Al-terminated L12 Al3Sc(100) with one adsorbed F atom per cell, 134 Å² surface cell; r²SCAN (remark: not checked against measurements); fraction of reflected electrons that keep their in-plane wavevector 0.77; fraction of electrons reflected into another band 0.17
fluorite CoSi2(110) under a thin melt-quenched Al2O3 layer, layer of 50 atoms per nm², mean of 2 samples, 120 Å² surface cell; r²SCAN (remark: not checked against measurements; a learned potential made the layer; the bare face reconstructs in this cell); fraction of reflected electrons that keep their in-plane wavevector 0.35; fraction of electrons reflected into another band 0.51
Al-terminated C2/m CuAl(001) with one adsorbed C atom per cell, cut with its top layer 0.22 Å above the next (Al) layer, termination variant 1, 146 Å² surface cell, cell with β = 125°; r²SCAN (remark: not checked against measurements; the bare face reconstructs in this cell); fraction of reflected electrons that keep their in-plane wavevector 0.46; fraction of electrons reflected into another band 0.51
bcc W(100) with a single Ti adatom per supercell, 161 Å² surface cell; r²SCAN (remark: not checked against measurements; the bare face reconstructs in this cell); fraction of reflected electrons that keep their in-plane wavevector 0.68; fraction of electrons reflected into another band 0.33
body-centered cubic Mo(211) covered by a thin melt-quenched Al₂O₃ overlayer, layer of 51 atoms per nm², mean of 2 samples, 146 Å² surface cell; r²SCAN (remark: not checked against measurements; a learned potential made the layer); fraction of reflected electrons that keep their in-plane wavevector 0.41; fraction of electrons reflected into another band 0.41
fcc Ir(111) with a thin melt-quenched IrO₂ overlayer, layer of 41 atoms per nm², mean of 2 samples, 102 Å² surface cell; r²SCAN (remark: not checked against measurements; a learned potential made the layer); fraction of reflected electrons that keep their in-plane wavevector 0.28; fraction of electrons reflected into another band 0.52
fcc Ir(111) with one adsorbed Ru atom per cell, 102 Å² surface cell; r²SCAN (remark: not checked against measurements); fraction of reflected electrons that keep their in-plane wavevector 0.55; fraction of electrons reflected into another band 0.48
Pmmn Cu3Al(100) under a thin melt-quenched SiO2 layer, layer of 39 atoms per nm², mean of 2 samples, 92 Å² surface cell, with the a axis shorter than b; r²SCAN (remark: not checked against measurements; a learned potential made the layer); fraction of reflected electrons that keep their in-plane wavevector 0.54; fraction of electrons reflected into another band 0.44
Al-terminated θ-CuAl2(110) with 8.0 O atoms per nm², deposited at random and annealed, mean of 2 samples, cut with its top layer 1.35 Å above the next (Al) layer, termination variant 1, 163 Å² surface cell; r²SCAN (remark: not checked against measurements); fraction of reflected electrons that keep their in-plane wavevector 0.39; fraction of electrons reflected into another band 0.41
hcp Ru(10-10) roughened by 0.5 monolayer of its own atoms on random lattice sites and then with 7.6 O atoms per nm², deposited at random and annealed, mean of 2 samples, cut with its top layer 0.78 Å above the next, 92 Å² surface cell; r²SCAN (remark: not checked against measurements); fraction of reflected electrons that keep their in-plane wavevector 0.30; fraction of electrons reflected into another band 0.58
fcc Ir(111) with a thin melt-quenched SiC overlayer, layer of 45 atoms per nm², mean of 2 samples, 102 Å² surface cell; r²SCAN (remark: not checked against measurements; a learned potential made the layer); fraction of reflected electrons that keep their in-plane wavevector 0.52; fraction of electrons reflected into another band 0.45
NiAl(110) substrate (structure type CsCl) with a thin liquid-quenched Ta film on top, layer of 26 atoms per nm², mean of 2 samples, 93 Å² surface cell; r²SCAN (remark: not checked against measurements; a learned potential made the layer; so thin a layer can crystallize, which makes the result depend on the cell); fraction of reflected electrons that keep their in-plane wavevector 0.67; fraction of electrons reflected into another band 0.08
F adatom on fcc Rh(100), one per surface cell, 116 Å² surface cell; r²SCAN (remark: not checked against measurements); fraction of reflected electrons that keep their in-plane wavevector 0.85; fraction of electrons reflected into another band 0.27
H adatom on fcc Cu(111), one per surface cell, 89 Å² surface cell; r²SCAN (remark: not checked against measurements); fraction of reflected electrons that keep their in-plane wavevector 0.79; fraction of electrons reflected into another band 0.00
body-centered cubic W(110) covered by a thin melt-quenched TiN overlayer, layer of 44 atoms per nm², mean of 2 samples, 114 Å² surface cell; r²SCAN (remark: not checked against measurements; a learned potential made the layer; so thin a layer can crystallize, which makes the result depend on the cell); fraction of reflected electrons that keep their in-plane wavevector 0.33; fraction of electrons reflected into another band 0.38
Al-terminated CsCl-type RuAl(100) with one adsorbed F atom per cell, 142 Å² surface cell; r²SCAN (remark: not checked against measurements; a wider cell would probably scatter more); fraction of reflected electrons that keep their in-plane wavevector 0.99; fraction of electrons reflected into another band 0.03
D513 Ni2Al3(11-20) with 8.1 O atoms per nm², deposited at random and annealed, mean of 2 samples, 135 Å² surface cell; r²SCAN (remark: not checked against measurements); fraction of reflected electrons that keep their in-plane wavevector 0.40; fraction of electrons reflected into another band 0.56
CsCl-type IrAl(110) capped with a thin melt-quenched TiN layer, layer of 43 atoms per nm², mean of 2 samples, 101 Å² surface cell; r²SCAN (remark: not checked against measurements; a learned potential made the layer; so thin a layer can crystallize, which makes the result depend on the cell; a wider cell would probably scatter more); fraction of reflected electrons that keep their in-plane wavevector 0.86; fraction of electrons reflected into another band 0.06
fcc Cu(100) under a thin melt-quenched SiO2 layer deposited with about 4 extra O atoms per nm², layer of 42 atoms per nm², mean of 2 samples, 102 Å² surface cell; r²SCAN (remark: not checked against measurements; a learned potential made the layer); fraction of reflected electrons that keep their in-plane wavevector 0.50; fraction of electrons reflected into another band 0.00
P21/m AuAl(010) with one adsorbed Cl atom per cell, 160 Å² surface cell, cell with β = 92°; r²SCAN (remark: not checked against measurements; a wider cell would probably scatter more); fraction of reflected electrons that keep their in-plane wavevector 0.91; fraction of electrons reflected into another band 0.21
CsCl-type IrAl(110) with 7.9 C atoms per nm², deposited at random and annealed, mean of 2 samples, 101 Å² surface cell; r²SCAN (remark: not checked against measurements; a wider cell would probably scatter more); fraction of reflected electrons that keep their in-plane wavevector 0.78; fraction of electrons reflected into another band 0.12
C54 TiSi2(001) with one adsorbed F atom per cell, 157 Å² surface cell, with a the shortest axis and c the longest; r²SCAN (remark: not checked against measurements; the bare face reconstructs in this cell); fraction of reflected electrons that keep their in-plane wavevector 0.59; fraction of electrons reflected into another band 0.36
CsCl-type RhAl(110) with 6.0 N atoms/nm², randomly deposited and annealed, mean of 2 samples, 100 Å² surface cell; r²SCAN (remark: not checked against measurements; a wider cell would probably scatter more; some of the deposited atoms didn't stay); fraction of reflected electrons that keep their in-plane wavevector 0.56; fraction of electrons reflected into another band 0.27
fcc Cu(100) with a thin melt-quenched Al₂O₃ overlayer, layer of 49 atoms per nm², mean of 2 samples, 102 Å² surface cell; r²SCAN (remark: not checked against measurements; a learned potential made the layer); fraction of reflected electrons that keep their in-plane wavevector 0.43; fraction of electrons reflected into another band 0.00